Computed values

With HSE06, we obtain for barium platinum bismuth oxide (BaPtBiO₆) (#149) (remark: doubtful: the run may have ended in a false, metastable or unconverged electronic or spin state; without LO-TO splitting) an ω_max(Γ) of 712 1/cm.